{"formula": "YbPdZn", "case": "(001) film, about 8 Å thick", "xc": "LDA+SOC", "electronic density of states near the Fermi level (within about 0.2 eV) [states/eV per atom]": 0.473}
{"formula": "Ta2Co3Sn", "sg": "P63/mmc", "case": "(10-10) surface, 12.9 Å film", "xc": "r²SCAN+rVV10", "electronic density of states near the Fermi level (within about 0.2 eV) [states/eV per atom]": 1.152}
{"formula": "V5Sb4(110) slab", "sg": "I4/m", "case": "d_slab = 13.8 Å", "xc": "r²SCAN+D3(BJ)+SOC", "electronic density of states near the Fermi level (within about 0.2 eV) [states/eV per atom]": 0.692}
{"formula": "Ru2RhAl3", "sg": "P-3m1", "xc": "DFT (LDA)", "electronic density of states near the Fermi level (within about 0.2 eV) [states/eV per atom]": 0.554}
{"formula": "ordered Hf0.5Zr0.5N(11-20) slab", "sg": "P-6m2", "case": "d_slab = 7.9 Å", "xc": "DFT (r2SCAN)", "electronic density of states near the Fermi level (within about 0.2 eV) [states/eV per atom]": 0.456}
{"formula": "Ba2IrO4(100) slab", "sg": "I4/mmm", "case": "d_slab = 4.0 Å", "xc": "DFT (r2SCAN)", "electronic density of states near the Fermi level (within about 0.2 eV) [states/eV per atom]": 0.642}
{"formula": "MnCoZn2(100) slab", "sg": "I4/mmm", "case": "d_slab = 7.3 Å", "xc": "DFT (r2SCAN)", "electronic density of states near the Fermi level (within about 0.2 eV) [states/eV per atom]": 0.354, "degree of spin polarisation around E_F [%]": 14.24, "maximum local spin moment [μ_B]": 4.013}
{"formula": "Ta3Te2", "sg": "I4/mmm", "case": "sheet, 1 layer", "xc": "HSE06+D3(BJ)", "electronic density of states near the Fermi level (within about 0.2 eV) [states/eV per atom]": 0.396}
{"formula": "Ta4W", "case": "(100) film, about 7 Å thick ({210} on the underlying cubic axes), with V for the outermost Ta", "xc": "rMS-RPBEl", "electronic density of states near the Fermi level (within about 0.2 eV) [states/eV per atom]": 1.110}
{"formula": "Ta2NbWRu2(100) slab", "sg": "Cmmm", "case": "d_slab = 4.4 Å", "xc": "hybrid DFT (HSE06)", "electronic density of states near the Fermi level (within about 0.2 eV) [states/eV per atom]": 0.668}
{"formula": "Ta4VMn5(101) slab", "sg": "P4/mmm", "case": "d_slab = 5.9 Å", "xc": "DFT (r2SCAN)", "electronic density of states near the Fermi level (within about 0.2 eV) [states/eV per atom]": 0.706}
{"formula": "Mg2Au2Ag3", "sg": "C2/m", "xc": "DFT (LDA)", "electronic density of states near the Fermi level (within about 0.2 eV) [states/eV per atom]": 0.265}
{"formula": "Ta2Ni3Ge(10-10) slab", "sg": "P63/mmc", "case": "d_slab = 12.6 Å", "xc": "DFT-PBEsol", "electronic density of states near the Fermi level (within about 0.2 eV) [states/eV per atom]": 1.421}
{"formula": "LaRuNiAs2(100) slab", "sg": "P4/nmm", "case": "d_slab = 6.4 Å", "xc": "DFT-PBEsol", "electronic density of states near the Fermi level (within about 0.2 eV) [states/eV per atom]": 0.788}
{"formula": "CePd2Si2(100) slab", "sg": "I4/mmm", "case": "d_slab = 8.3 Å", "xc": "PBEsol+SOC", "electronic density of states near the Fermi level (within about 0.2 eV) [states/eV per atom]": 1.889, "maximum local spin moment [μ_B]": 0.782, "magnitude of the largest atomic orbital magnetic moment [μ_B]": 0.888}
{"formula": "La2Pd4P3(100) slab", "sg": "I-4m2", "case": "d_slab = 6.2 Å", "xc": "DFT (r2SCAN)", "electronic density of states near the Fermi level (within about 0.2 eV) [states/eV per atom]": 0.432}